Calculated properties

Task: estimate the RPBE result for the (100) surface of VNbO4 in Imm2 (7.9 Å film).
Answer: work function 4.01 eV

Task: estimate the MACE-MPA-0 (machine-learned potential) result for a WMo2Si6(001) slab in Immm (14.4 Å film).
Answer: γ_surf 2.64 J m-2

Task: estimate the RPBE result for a neutral Te_Se center (3-fold site) in a sheet of GeSb2Se2Te2 (28-atom cell).
Answer: calculated largest energy gap near the Fermi level 0.381 eV and calculated HOMO-LUMO gap 0.381 eV

Q: What does PBE+D3(BJ) give for a neutral Ga_In center in InGa3TeSe3 in P3m1 (under -0.75% of biaxial strain in the (0001) plane (on the ordered crystal's own axes), 32-atom cell)?
A: The avg. 1NN radial relaxation around the defect (+ outward, − inward) is -0.144 Å and the largest displacement of a host atom is 0.174 Å.

Task: estimate the r²SCAN result for Si substituting for N (site 1 of 2) in Ti4N4SO in Cm (1 in 12) (remark: doubtful: it includes the strain energy of another functional's geometry).
Answer: substitution energy E_sub 2.29 eV

Q: What does r²SCAN give for a CoAgSn2(100) slab in Pmn21 (7.8 Å film) (remark: doubtful: it includes the strain energy of another functional's geometry)?
A: The γ_surf is 0.53 J m-2.

Q: What does GGA-PBE give for a Mg2Sn2As3(11-20) slab in R3m (4.0 Å film)?
A: The ⟨dNN⟩ is 2.724 Å, the separation of the film's two opposite outermost atomic planes is 3.410 Å and the closest atom–atom distance is 2.616 Å.

Task: estimate the HSE06@PBE result for a GaAl2P3(11-20) slab in P3m1 (9.7 Å film).
Answer: conduction band minimum below the vacuum level 4.40 eV